HgMnO3 [R-3c] / DFT-PBE / magnetic moment 0.00 μB per atom
ClKO<sub>4</sub> [No. 121] / DFT-PBE / magnetic moment 0.00 μB per atom
CsCu<sub>2</sub>Se<sub>3</sub> (cesium copper selenide) [No. 63] / DFT-r2SCAN / magnetic moment 0.00 μB per atom
Na<sub>2</sub>CuBe<sub>3</sub>P<sub>3</sub> (sodium copper beryllium phosphide) [No. 186] / r²SCAN+rVV10 / magnetic moment 0.00 μB per atom
Ca<sub>2</sub>MgO<sub>7</sub>Si<sub>2</sub> [No. 15] / DFT-HSE06 / magnetic moment 0.00 μB per atom
Tl<sub>2</sub>LuYO<sub>4</sub> (thallium lutetium yttrium oxide) [No. 10] / HSE06+D3 / magnetic moment 0.00 μB per atom
Co-Au-Ga compound CoAu<sub>2</sub>Ga<sub>6</sub> [No. 139] / DFT-r2SCAN / magnetic moment 0.00 μB per atom
K<sub>3</sub>NaZrO<sub>4</sub> (potassium sodium zirconium oxide) [No. 215] / DFT-HSE06 / magnetic moment 0.00 μB per atom
RbCaIn<sub>2</sub>P<sub>3</sub> (rubidium calcium indium phosphide) [No. 131] / DFT-r2SCAN / magnetic moment 0.00 μB per atom
Cu<sub>3</sub>Mo<sub>2</sub>Cl<sub>9</sub> (copper molybdenum chloride) [No. 1] / r²SCAN+rVV10 / magnetic moment 0.00 μB per atom
α-N<sub>2</sub>SZr<sub>2</sub> / r²SCAN+rVV10 / magnetic moment 0.00 μB per atom
B<sub>3</sub>CeN<sub>4</sub> [No. 190] / DFT-PBE / magnetic moment 0.00 μB per atom